{"formula": "anatase TiO2 (I41/amd) with F/(F+O) = 1.56% (9.1×10²⁰ cm⁻³)", "case": "periodic array of neutral dopants, at the undoped r2SCAN lattice, site symmetry mm2", "xc": "r2SCAN", "remark": "not checked against measurements", "mean NN distance d_NN of F [angstrom]": 2.104, "smallest first-neighbour distance around fluorine [angstrom]": 2.053, "longest first-neighbour distance around the fluorine atom [angstrom]": 2.206, "distance of F from the ideal lattice position [angstrom]": 0.10, "average first-nearest-neighbor (1NN) distance at the host site prior to substitution [angstrom]": 1.951}
{"formula": "Zn2SnO4 (P4122) doped with 3.1×10^21 cm^-3 F on O sites (6.25% substitution)", "case": "periodic array of neutral dopants, site beside 3 Zn and 1 Sn, at the undoped r2SCAN lattice, site symmetry 1", "xc": "r2SCAN", "remark": "not checked against measurements; another form is close in energy, and other methods may prefer it", "mean NN distance d_NN of F [angstrom]": 2.220, "smallest first-neighbour distance around fluorine [angstrom]": 2.100, "longest first-neighbour distance around the fluorine atom [angstrom]": 2.359, "distance of F from the ideal lattice position [angstrom]": 0.15, "average first-nearest-neighbor (1NN) distance at the host site prior to substitution [angstrom]": 2.042, "mean normal strain (ε_xx + ε_yy + ε_zz)/3 on freeing the cell [%]": 0.734}